When orthorhombic Pt2Ni3Ru (Amm2) is calculated with DFT (PBEsol), the net magnetic moment μ is 0.4 μB/atom.

We ran HISS on tetragonal Sn6Fe4Mg (I-42m) and found that its net magnetic moment μ is 0.9 μB/atom.

We ran DFT-LDA on the (100) surface plane of tetragonal Pt2MnZr (I4/mmm) (12.0 Å thick) and found that its net magnetic moment μ is 0.9 μB/atom.

When hexagonal Co3U2Si (P63/mmc) is calculated with DFT (PBEsol), the net magnetic moment μ is 0.0 μB/atom.